Calculated properties

| Crystal | System | Theory | Remark | Change in spin moment of the ferromagnetic slab upon adsorption [μB per molecule] |
|---|---|---|---|---|
| clean Co(0001) | ordered monolayer of the phosphonic acid C6H7O3P (R-PO(OH)2 → RPO3* + H2, R = phenyl), 3.17 molecules/nm², 1 per cell | r²SCAN+rVV10 on rev-vdW-DF2 geometries | not checked against measurements; uncertain by about 0.2 μB | 0.8 |